DFT results

Formula  Symmetry  System  Method  Remark  Result  expt.
In₂Co₃O₈  C2/m, no. 12  neutral native indium interstitial (Inᵢ), supercell size: 26 atoms, reference: pure elements  r²SCAN  doubtful: a label or description may not fit the structure that was computed  defect formation enthalpy ΔH_f 1.33 eV  -
Bi₄Rh₂Mg  R3̄m, no. 166  -  HSE06  -  DOS within ~0.4 eV of E_F 0.439 states/eV per atom  -
AuYSi(001) surface  Pnma, no. 62  7.7 Å slab  PBEsol  -  work function 3.06 eV  -
In₉Rh₂Ba  P6/mmm, no. 191  cadmium at the indium position (CdIn) (10-fold site), 1 out of 18  HSE06  -  substitution energy E_sub 0.04 eV  -
TiHf₂Mg₂  I4/mmm, no. 139  -  r²SCAN+SOC  -  DOS within ~0.4 eV of E_F 0.720 states/eV per atom  -
MnAgO₄(010) surface  P2₁/c, no. 14  12.5 Å slab  r²SCAN  -  ionization energy 6.57 eV  -
Na₂KBO₃  Pmmn, no. 59  strontium at the sodium position (SrNa), 1 out of 8  r²SCAN  -  a 5.627 Å; cell length b 6.293 Å; unit cell dimension c 5.647 Å; average bond length at the dopant site (5 nearest neighbors) 2.464 Å; relative change in volume per atom 7.888 %  -
FeCuBr₃I  P1, no. 1  -  r²SCAN+rVV10  -  largest single-site spin moment (m_max) 3.756 Bohr magnetons  -
Pd₃Ta(100) surface  Pmmn, no. 59  4.5 Å slab  HISS  -  DOS within ~0.2 eV of E_F 0.424 states/eV per atom  -
BaSiP₂O₈  C2/m, no. 12  molybdenum at the silicon position (MoSi), 1 out of 4  r²SCAN  -  substitution energy E_sub 3.27 eV  -
WRaF₆  R3̄m, no. 166  -  PET-MAD-S 1.6 (machine-learned potential)  -  elastic stiffness c11 74.26 GPa; elastic stiffness c12 42.06 GPa; elastic stiffness c13 37.82 GPa; elastic stiffness c33 77.51 GPa; elastic stiffness c44 1.63 GPa  -
CsHS  I4/m, no. 87  -  DD-r²SCANH  -  calculated largest gap near E_F 5.797 eV; calculated electronic gap between occupied and empty levels 5.797 eV  -
MgTe  R3m  P substituting for Te (site 3 of 3), 1 in 12  mBJ  doubtful: the moment doesn't fit the electron count, so bands are partly filled on this k-mesh  calculated largest gap near E_F 3.213 eV; calculated electronic gap between occupied and empty levels 0.000 eV  undoped MgTe (zincblende, F-43m): band gap = 3.4 eV (direct, low temperature)
In₃Sc₃Y₂N₈  P4̄m2, no. 115  -  HSE06  -  a 4.663 Å; unit cell dimension c 9.280 Å  -
TaO  Pm-3m  (110) surface, 12.8 Å film  r²SCAN  -  specific surface energy 2.93 J/m²  -
MoTa₆  -  (101̄1)-cut slab, around 8 Å thick, {653} surface in the parent cubic setting, substitutional V on the outermost Ta sites  PBEsol  -  net magnetic moment μ 0.13 μ_B/atom  -
MnCrVTi(110) surface  P4mm, no. 99  8.2 Å slab  r²SCAN  doubtful: the cells may be in different spin or electronic states, so their differences needn't come from the stated change  specific surface energy 2.92 J/m²  -
Li2YLuS4  I-4m2  -  r²SCAN  -  ΔE_f -2.13 eV per atom  -
Mn₃Si₄  I4/mmm, no. 139  -  r²SCAN  -  DOS within ~0.4 eV of E_F 0.390 states/eV per atom; spin polarization near the Fermi level -55.47 %; largest single-site spin moment (m_max) 0.880 Bohr magnetons  -
tetragonal ADA (H₆AsNO₄)  -  sulfur at the nitrogen position (SN), 1 out of 4  AM05  doubtful: it includes the strain energy of another functional's geometry  substitution energy E_sub 3.84 eV  -
Hf2SiGeO8  I-4m2  -  PBEsol  -  hole effective mass (harmonic mean over directions) 2.703 m_0; G_VRH 100.3 GPa; modulus of elasticity (Hill average) 262.0 GPa; elastic stiffness c11 408.8 GPa; elastic stiffness c12 81.16 GPa; elastic stiffness c13 148.8 GPa  -
InAuTe₂  Pccm, no. 49  two-dimensional crystal, 1-layer  TASK  -  calculated smallest valence-to-conduction band gap at the same k-point 2.825 eV  -
Al₃Ag₄  I4mm, no. 107  lead at the aluminum position (PbAl) (site 1 of 3), 1 out of 15  PBEsol  -  DOS within ~0.4 eV of E_F 0.347 states/eV per atom  -
NiAl2O4  I41/amd  C substituting for Ni, 1 in 4  PBEsol  -  unit cell dimension c 8.119 Å; average bond length at the dopant site (4 nearest neighbors) 1.895 Å; relative change in volume per atom 1.612 %  -